Q: What does DFT-LDA give for vacancy-compensated Gd-doped Pca2₁ Hf0.5Zr0.5O2, Gd on 6.25% of cation sites and vacancies on 1.56% of O sites ((001) thin film, in-plane biaxial strain 0%, one Hf15Zr15Gd2O63 quasirandom supercell, homogeneous ferroelectric switching along the polar/spacer layer-exchange path) (remark: not checked against measurements)?
A: The switching barrier is 45.7 meV per formula unit, the energy of the reversed state relative to the start, with the dopants left in place is 20.3 meV per formula unit and the spontaneous polarization (half the charge switched along c) is 50.9 μC/cm².

Q: What does rev-vdW-DF2//r2SCAN+rVV10 give for the reaction MoCl5 → MoCl4* + Cl* at a full inhibitor layer of (dimethylamino)trimethylsilane (bound by SiMe3(NMe2) + H* → SiC3H9* + C2H7N; 2.5 per nm²), less one molecule per cell, on amorphous HfO2 with 6.7 OH per nm² (1.19 nm² cell) (remark: not checked against measurements; one patch of a glass that a learned potential made)?
A: The transition-state energy (relative to the separated reactants) is -0.19 eV, the activation barrier (from the adsorbed state) is 1.63 eV, the shift of the transition-state energy by the inhibitor (inhibited less uninhibited surface, each at its best site) is 1.97 eV and the reaction energy (from the separated reactants to the adsorbed products) is -0.81 eV.

Task: estimate the LC-ωPBE-D3(BJ)/SMD//B3LYP-D4 result for the aqueous cleavage of the Hf-O bond of HfF3-OSi(OH)3 (a cluster model of a silicate of Hf) by water (hydrolysis pathway, in pure water, 3 extra water molecules treated explicitly) (remark: this method missed its lab check; the change with temperature is unreliable; rough, as its top isn't a saddle; the metal has fewer neighbors than in many solids, so may react far more easily than its film; the metal may hold too few waters; ωB97M-V's barriers on metals are below measured ones; forms with a further bridge, which can be much lower, were left out).
Answer: log10 of the Eyring rate per bond in s⁻¹ (80 °C, in pure water) 2.9 and log10 of the Eyring rate per bond in s⁻¹ (160 °C, in pure water) 4.8

Q: What does B2GP-PLYP-D3(BJ)//ωB97X-D3(BJ) give for the gas-phase dissociative electron attachment e⁻ + SbMe2(SMe) → SbMe(SMe) + CH3⁻ (remark: not checked against measurements)?
A: The thermochemical threshold energy at 0 K is 2.38 eV.

Q: What does HSE06 on r2SCAN geometries give for an In atom (bonded to 6 O at 2.07 to 2.42 Å) in amorphous In-Ga-Zn oxide (In:Ga:Zn = 2:1:1) (defect-free, quenched sample 6) (remark: such values missed their lab check, which had only other elements; a learned potential made the glass)?
A: The quadrupole coupling C_Q of ¹¹⁵In is 321 MHz.

Task: estimate the r2SCAN-D4//ωB97X-D3(BJ) result for the electron-induced dipolar dissociation of gaseous Cr(OH)2 into Cr(OH)⁺ and OH⁻ (remark: not checked against measurements).
Answer: thermochemical threshold energy at 0 K 10.27 eV

Q: What does LAK on r2SCAN geometries give for an O atom (bonded to 1 In and 3 Zn at 1.93 to 2.21 Å) in non-crystalline In-Zn oxide of metal composition In:Zn = 1:3 (undefected host, quenched structure no. 3) (remark: such values missed their lab check; a learned potential made the glass)?
A: The quadrupole coupling C_Q of ¹⁷O is 2.27 MHz.

Task: estimate the RPBE result for a 2-atom Nb cluster on W(110) (lowest form found, unreacted with the surface) (remark: the same calculation in r2SCAN+rVV10 missed its lab check).
Answer: binding energy per atom against isolated adatoms (positive if bound) 0.19 eV, energy to detach one atom as an isolated adatom 0.37 eV, energy per atom relative to the bulk metal 0.21 eV and binding energy per atom against free atoms (positive if bound) 6.17 eV

Q: What does rev-vdW-DF2 give for NiH(tmeda)Cl adsorbed on Al/Ni-terminated NiAl(110) (tmeda: tetramethylethylenediamine)?
A: The shortest bond from adsorbate Ni to surface Al is 2.43 Å, the shortest bond from adsorbate Ni to surface Ni is 2.51 Å, the shortest bond from adsorbate Cl to surface Al is 2.35 Å, the shortest bond from adsorbate H to surface Ni is 1.62 Å, the longest Ni-N bond length within the adsorbate is 2.26 Å and the longest C-N bond length within the adsorbate is 1.48 Å.

Q: What does HSE06 + Boltzmann transport with a constant mean free path give for h-ZrRuAs (relaxed using the r2SCAN functional) (remark: the same calculation in r2SCAN missed its lab check; so anisotropic that a polycrystal's value can lie far from the mean)?
A: The apparent carrier density from the size of the mean Hall coefficient at 295 K is 1.04 ×10²² cm⁻³ and the Hall mobility at 295 K per nm of mean free path is 3.17 cm²/(V s).

Task: estimate the r2SCAN+rVV10 result for HCl(ads) on clean Cu(111) (adsorbed as the whole molecule, 1.14 per square nanometre) (remark: this method missed its lab check).
Answer: adsorption energy (negative if bound) -0.25 eV

Task: estimate the optB88-vdW//rev-vdW-DF2 result for NH3* on Si-terminated CoSi2(111) (remark: the same calculation in rev-vdW-DF2 missed its lab check).
Answer: adsorption energy (negative if bound) -0.84 eV

Q: What does r2SCAN meta-GGA give for a pair made of a vacancy on the In sublattice and N replacing O (VIn–NO) in InGaZnO4 (IGZO) (P2/m) (no cation disorder, lowest-energy defect geometry at each charge) (remark: the supercell may bias an open shell's anisotropy; not checked against measurements)?
A: The lowest principal value of the elastic dipole (positive if it expands the crystal) (charge 0) is -1.7 eV, the middle principal value of the elastic dipole (positive if it expands the crystal) (charge 0) is 4.4 eV and the highest principal value of the elastic dipole (positive if it expands the crystal) (charge 0) is 12.6 eV.

Task: estimate the ωB97M-V//ωB97X-D3(BJ) result for the gas-phase protolysis ZnCl2 + HI → ZnClI + HCl (remark: this method missed its lab check on activation energies).
Answer: activation enthalpy at 298 K (from separated reactants, singlet path) 5.8 kJ/mol

Q: What does r2SCAN meta-GGA give for Ge replacing Ca (GeCa) in fluorite calcium fluoride?
A: The Bader charge of the Ge atom (defect charge +2) is 2.81 e, the Bader charge of the Ge atom (defect charge 0) is 1.56 e, the Bader charge of the Ge atom (defect charge -1) is 0.87 e, the Bader charge of the Ge atom (defect charge -2) is 0.20 e, the Bader charge of the Ge atom (defect charge -3) is -0.54 e and the Bader charge of the Ge atom (defect charge -4) is -1.14 e.

Task: estimate the harmonic transition-state theory on optB88-vdW//rev-vdW-DF2 result for the reaction CH2CHCHCH* → CHCHCHCH* + H* on Si-terminated tetragonal MoSi2(112) (remark: the same calculation in rev-vdW-DF2 missed its lab check on barriers; the surface itself rearranges).
Answer: log10 of the forward rate constant in s⁻¹ (200 °C) -2.6, log10 of the forward rate constant in s⁻¹ (300 °C) 0.1, log10 of the forward rate constant in s⁻¹ (400 °C) 2.0 and log10 of the backward rate constant in s⁻¹ (300 °C, per site at unit coverages) 2.2

Task: estimate the ωB97X-D3(BJ) result for gaseous AlCl3(PMe3)⁺ (doublet, cation of: trichloro(trimethylphosphine)aluminium).
Answer: Al-Cl distance (center to ligand) 2.072 Å, Al-P distance 2.788 Å, Cl-Al-Cl angle 120 degrees, smallest Cl-Al-P angle 87 degrees and largest Cl-Al-P angle 88 degrees

Q: What does r2SCAN meta-GGA give for a pair made of the H interstitial and F replacing O (H_i–F_O) in α-aluminium oxide (R-3c) (minimum-energy configuration at every charge state) (remark: not checked against measurements)?
A: The relaxation volume (charge -2, Fermi level at the valence band top) is 14.7 Å³, the relaxation volume (charge -2, Fermi level at the conduction band bottom) is -1.2 Å³, the slope of the formation energy with tensile biaxial strain in the (001) plane (charge -2, Fermi level at the valence band top) is -676 meV/%, the slope of the formation energy with tensile strain under uniaxial stress along [100] (charge -2, Fermi level at the valence band top, minimum over orientations) is -339 meV/% and the slope of the formation energy with tensile strain under uniaxial stress along [100] (charge -2, Fermi level at the valence band top, maximum over orientations) is -106 meV/%.

Task: estimate the r2SCAN+rVV10 result for the etch step (*O)3Sn(OH) + HF(g) + H2O(g) → (*O)3SnF + H2O(g) + H2O(g) (HF replacing OH, with H2O as the proton's relay; Sn in place of the reacting Si atom) on α-cristobalite SiO2(101) at a single-silanol coverage of 4.9 groups/nm² (computational cell spanning 1.63 nm² in the surface plane).
Answer: length of the new Sn-F bond in the product 1.90 Å

Q: What does transition-state theory on optB88-vdW//r2SCAN+rVV10 give for the reaction N-H* + Ru(tmm)(CO)3 → N-Ru(CO)3(tmm·H)* (Ru(tmm)(CO)3 = tricarbonyl(trimethylenemethane)ruthenium) at a full inhibitor layer of hexafluoroacetylacetone (enol) (bound by Hhfac + NH2* → C5HO2F6* + NH3; 1.7 per nm²), less one molecule per cell, on amorphous Si3N4 with 4.3 NH2 and 4.3 NH per nm² (1.16 nm² cell, gas at 10 Pa) (remark: not checked against measurements; its edge-sharing tetrahedra may be unusually reactive; one patch of a glass that a learned potential made; the slab has a lower form; with estimated vibrations)?
A: The Arrhenius activation energy of the reaction from the adsorbed state (250 °C) is 1.01 eV, the log10 of the rate constant of the reaction from the adsorbed state in s⁻¹ (250 °C) is 3.2, the log10 of the reverse rate constant in s⁻¹ (250 °C) is 5.7 and the log10 of the forward rate per site in s⁻¹, ignoring the reverse reaction (250 °C) is -2.2.

Task: estimate the RPBE result for Co replacing Si (CoSi) in TaSi2 (tantalum disilicide) (P6_222) (remark: not checked against measurements; it's magnetic in only some functionals).
Answer: formation energy relative to that of Co's most stable site (extreme Ta-rich limit, where a native defect costs no energy) 0.00 eV, formation energy relative to that of Co's most stable site (extreme Si-rich limit, where a native defect costs no energy) 2.72 eV and formation energy relative to that of Co's most stable site (chemical potentials midway between their two extremes) 0.00 eV

Q: What does r2SCAN+rVV10 give for an isolated slab of 5 cation layers cleaved from bulk rutile TiO2 (P42/mnm) along the (001) plane (nothing adsorbed on either face) (remark: not checked against measurements)?
A: The spacing between cation layers 1 and 2 (counted from the surface, mean of both faces) is 1.087 Å and the spacing between cation layers 2 and 3 (counted from the surface, mean of both faces) is 1.664 Å.

Q: What does a mean-field microkinetic model on RPBE//rev-vdW-DF2 (worse than guessing on published processes) give for thermal atomic layer deposition of Mo on Mo(321) from MoOCl4 and Al(CH3)3, with MoOCl4 dosed first (doses: 10 Pa for 2 s then 100 Pa for 10 s, with 5 s purges) (remark: this model missed its lab check; every site acts as a step edge in the model; saturation is unsure, as dense layers rebuild the surface; etching, with solid Al2O3 favoured; that may be false, as this functional puts deposition too far uphill; the cycles swing, perhaps falsely, and their mean is taken; etching may be this functional's error)?
A: The net Mo growth per cycle (300 °C) is -0.27 atoms/nm².

Task: estimate the r2SCAN meta-GGA result for cleavage along the (001) plane of Ga2O3 (gallia) (C2/m) (β-Ga2O3 type, a > c > b, monoclinic angle 104°, cut across a 0.71 Å interlayer spacing, O termination on both faces).
Answer: rigid separation energy (at a rigid opening of 0.15 Å) 0.155 J/m², rigid separation energy (at a rigid opening of 0.3 Å) 0.525 J/m², rigid separation energy (at a rigid opening of 0.45 Å) 1.003 J/m², rigid separation energy (at a rigid opening of 0.54 Å) 1.308 J/m², rigid separation energy (at a rigid opening of 0.6 Å) 1.511 J/m² and rigid separation energy (at a rigid opening of 0.8 Å) 2.160 J/m²